Simulation summary

Crystal & Case & Method & Remark & Result \\
\hline
zinc-blende phase of Al0.67Sc0.33N in which zinc substitution for 12.5% of the cations is compensated by vacancies on 4.17% of the nitrogen sublattice & fully relaxed, single Al26Sc16Zn6N46 SQS & r2SCAN+rVV10 & - & volume per cation site 23.72 Å³ \\
iridium deposition via Ir(CH2CHCH2)3(g) + 18 H2O(g) → Ir(s) + 9 CO2(g) + 51/2 H2(g) & - & ωB97M-V with measured sublimation enthalpies & this method missed its lab check & reaction enthalpy at 298 K 6.42 eV \\
amorphous Al2O3 with 7.2 OH/nm² & reaction SiPh(OMe)3 → SiPh(OMe)2* + OMe* (SiPh(OMe)3 = trimethoxy(phenyl)silane), 2.22 nm² surface unit cell & rev-vdW-DF2//r2SCAN+rVV10 & r2SCAN+rVV10 missed its lab check on barriers; one patch of a glass that a learned potential made; the slab has a lower form & activation barrier (from the adsorbed state) 1.08 eV; transition-state energy (relative to the separated reactants) -0.40 eV \\
amorphous Si3N4 with 4.3×10¹⁴ cm⁻² NH2 and 4.3×10¹⁴ cm⁻² NH & reaction butanal → C4H8O* (in which the surface's Si-N bond parts), 1.16 nm² surface unit cell & HSE06-D3(BJ)//r2SCAN+rVV10 & r2SCAN+rVV10 missed its lab check on barriers; its edge-sharing tetrahedra may be unusually reactive; one patch of a glass that a learned potential made; the slab has a lower form & activation barrier (from the adsorbed state) 0.79 eV; transition-state energy (relative to the separated reactants) 0.05 eV \\